Sn_Si defect 2.8 Å beneath the Si/Ti-terminated (131) surface of C54 TiSi2, axes a < b < c | r²SCAN+rVV10 on rescaled rev-vdW-DF2 geometries (remark: the same calculation in rev-vdW-DF2 missed its lab check on pure metals) | Sn-for-Si substitution energy vs. α-Sn(s) and Si(s) 1.43 eV | E_seg (vs. equivalent site 4.6 Å deep, negative when this site is preferred) 0.08 eV
Sb substituting for one Ni atom 4.0 Å beneath the (111) surface of ferromagnetic Ni | r²SCAN+rVV10 on rescaled rev-vdW-DF2 geometries (remark: the same calculation in rev-vdW-DF2 missed its lab check on pure metals) | energy to replace one nickel atom with antimony, referred to gaseous SbH3 less 3/2 H2 and to ferromagnetic solid nickel -1.21 eV